magnesium germanium diarsenide (No. 122), ε_biax = +2.4% in the (100) plane by DFT (PBEsol) -> calculated smallest direct gap 0.583 eV